Calculated properties

an N vacancy with added F near the interface of Si3N4 on Si(001), 2.1 Å into the amorphous Si3N4 from interface 1; HSE (remark: one site in one model; includes a wider rearrangement of the stack; the defect moves or rebonds away from this site; not checked against measurements); E_b (>0 bound) vs. interstitial F at 4.5 Å in a-Si₃N₄, E_F = E_CBM(Si) 4.04 eV